Calculated properties

compound & case & functional & net atomic charge of strontium from intrinsic atomic orbitals [e] & NH2OH ligand charge (IAO) [e] & average IAO charge per water ligand [e] & net charge of the coordinated OH group in the intrinsic atomic orbital basis [e] & net atomic charge of the most positive H from IAO population analysis [e] \\
\hline
aqueous [Sr(NH2OH)(OH)(H2O)6]⁺ & dodecahedral, singlet, ligand bound by 1 amine N, protonated at O on N; ligand, in any protonation state: hydroxylamine & ωB97M-V/SMD//B3LYP-D4 with no outer waters & 1.78 & -0.14 & 0.02 & -0.79 & 0.423 \\